DFT results

Sn20Te9S30Cl20 (P1) by HSE06 => computed Eg^dir 0.43 eV
tetragonal Tc8V6Nb17O16 (P4/mmm) by r²SCAN => modulus of rigidity 144 GPa, Young's modulus (Y) 366 GPa
hexagonal WP (tungsten monophosphide) (P6_3/mmc) by r²SCAN => total magnetic moment per atom 0.00 μB per atom
IrZnAl (I4mm) by HSE06 => mean atomic volume 13.7 Å³ per atom
Be2SnSiP4 (I-4) by Boltzmann equation in r2SCAN => fraction of the phonon thermal conductivity carried by interband tunneling at 300 K (r2SCAN BTE) 0.19 %, anisotropy factor κ_lat(max)/κ_lat(min) at T = 300 K from the BTE with the r2SCAN meta-GGA 1.25, lowest directional κL at 300 K (r2SCAN, phonon BTE) 36.93 W/mK, mean phonon Γ/ω at 300 K (r2SCAN BTE) 0.31 %, Tr(κL)/3 (r2SCAN, T = 300 K) 43.1 W/mK
monoclinic ZrBiYPbO6 (Pc) by r2SCAN+rVV10 => mean atomic volume 14.9 Å³ per atom
rhombohedral MoW2Ti2ScC6 (R3m) by r²SCAN => modulus of rigidity 206 GPa, Young's modulus (Y) 505 GPa
rhombohedral AlSi2C2N (R3m) by r²SCAN => total magnetic moment per atom 0.00 μB per atom